Simulation summary

trigonal NaAlP2S6 (No. 163), (0001) face / r2SCAN / VBM depth below vacuum 6.9 eV
orthorhombic RbHf2Se6 (No. 71), (013) face / r2SCAN+rVV10 / vacuum work function 4.5 eV
hexagonal Sc6Bi5Te (No. 189) / r2SCAN / B0 63 GPa
orthorhombic CdGeAsP (No. 24), (010) face / r2SCAN / surface energy 0.7 J/m^2
Pb2Bi2Te4Se (P-3m1) / r2SCAN's bands fitted to HSE06's (with spin-orbit coupling) / input bandgap (HSE06+SOC) 0.16 eV
cubic VMo3 (No. 225), (311) face / r2SCAN / surface energy 3.4 J/m^2
tetragonal Na2Zn2O3 (No. 96) / HSE06 / computed Eg (direct) 2.94 eV
rhombohedral CoSnF6 (No. 148) / r2SCAN / theoretical density 4.54 g/cm3 / E_hull (compound itself excluded from the hull) -71 meV/atom / cohesive energy (E_coh) 4.21 eV per atom
Tl2IrF6 (P-3m1) / r2SCAN / theoretical density 8.07 g/cm3 / E_hull (compound itself excluded from the hull) -55 meV/atom / cohesive energy (E_coh) 3.74 eV per atom
nitratine (NaNO3) (No. 167) / HSE06 / computed electronic band gap 5.2 eV
rhombohedral La3AlO6 (No. 148), (21-31) face / r2SCAN / VBM depth below vacuum 4.7 eV
tetragonal AgZn2InS4 (No. 121) / an optimally tuned hybrid (PBE-based, with a spin-orbit correction) / computed Eg^dir − Eg (optimally tuned hybrid) 0.00 eV
monoclinic La2MnZrO6 (No. 14) / Boltzmann equation in r2SCAN+U (remark: without scattering by spins) / κ_lat anisotropy (most conductive over least conductive direction) at T = 300 K calculated with r2SCAN+U 1.21 / smallest principal value of the r2SCAN+U lattice thermal conductivity tensor at 300 K 2.49 W/m·K / r2SCAN+U BTE lattice thermal conductivity κ_lat at 300 K, averaged over x, y and z 2.76 W/m·K
Ga2TeSe2 (Cc) / r2SCAN / B0 34 GPa
tetragonal Cd2TiO4 (No. 95), temperature: 300, mass of: Ti, mass: 91.2 / Boltzmann equation in r2SCAN, with Ti's mass set to 91.2 / orientation-averaged phonon thermal conductivity at 300 K from the Boltzmann transport equation using r²SCAN and a modified mass for one element 3.75 W/m·K / largest eigenvalue of κ_lat (r2SCAN, phonon BTE, T = 300 K, one element's mass altered) 3.79 W/m·K / minimum over directions of the lattice thermal conductivity κl at 300 K from r2SCAN Boltzmann transport with mass substitution on one element 3.74 W/m·K / κL,max/κL,min at 300 K (r²SCAN, BTE, mass of one element modified) 1.01 / isotopically pure average lattice thermal conductivity at 300 K (r2SCAN, BTE, one element's mass changed) 3.77 W/m·K / average phonon linewidth-to-frequency ratio at 300 K from the r2SCAN Boltzmann transport equation with the mass of one element modified 4.46 %
orthorhombic CuPdO2 (No. 53) / r2SCAN / volume 12 Å^3/atom
YAlN2 (Pna21) / r2SCAN / formation energy from the elements -1.6 eV per atom
hexagonal CeNiIn (No. 189) / r2SCAN / formation energy from the elements -0.5 eV per atom
Zr4Ga5 (I4/mmm), (411) surface / r2SCAN / surface energy 1.7 J/m^2
scheelite-type NaNdW2O8 (No. 82) / r2SCAN / formation energy from the elements -2.7 eV per atom
tetragonal CuCdAuSiTe4 (No. 82), temperature: 300 / Boltzmann equation in PBEsol (remark: without scattering by electrons) / mean κL at 300 K (BTE, PBEsol) 0.99 W/m·K / lattice thermal conductivity along the least conductive direction at 300 K (BTE, PBEsol) 0.82 W/m·K / ratio of highest to lowest directional lattice thermal conductivity at 300 K from the Boltzmann transport equation with PBEsol 1.31
NbNi15Al4 (P4/mmm) / r2SCAN (remark: the magnetic order is undecided) / total magnetic moment per atom 0.1 Bohr magnetons per atom
Fe5Pt3 (P4/mmm) / r2SCAN / formation energy from the elements -0.2 eV per atom
tetragonal MgBeSn2P4 (No. 82) / HSE06+D3 / computed Eg (direct) 1.89 eV / theoretical density 3.84 g/cm3 / E_hull (compound itself excluded from the hull) 41 meV/atom
Y6N5F (C2/m) / r2SCAN / volume 15 Å^3/atom
NaNdMo2O8 (I-4) / DD-RSH-CAM (remark: 4f levels left out) / offset of the lowest direct gap above the band gap calculated with DD-RSH-CAM 0.06 eV
orthorhombic Ge2N3H (No. 36) / r2SCAN / B0 73 GPa
triclinic Li3CuNb4O12 (No. 1) / r2SCAN / ε∞ 5.81 / frequency of the lowest-lying optic mode at the zone centre 68 1/cm / highest phonon frequency at Γ with the non-analytical term correction 875 1/cm / lowest polar transverse optical phonon frequency ωTO 68 1/cm / Δn(0) 1.42
monoclinic SrY2F8 (No. 12) / r2SCAN / volume 13 Å^3/atom
CuMnVO4 (Cmcm) / r2SCAN+U with independent particles and r2SCAN+U's gap / difference in optical absorption threshold between polarizations 0.11 eV / high-frequency dielectric constant ε∞ in the independent-particle approximation 6.16 / absorption coefficient at 589 nm 11.68 per μm / photovoltaic efficiency limit for an absorber thickness of 30 nm 12.05 %
hexagonal LaPd5 (No. 191), (10-13) face / PBEsol / vacuum work function 4.3 eV
rhombohedral HgZnSeS (No. 160), (10-14) face / r2SCAN / surface energy 0.4 J/m^2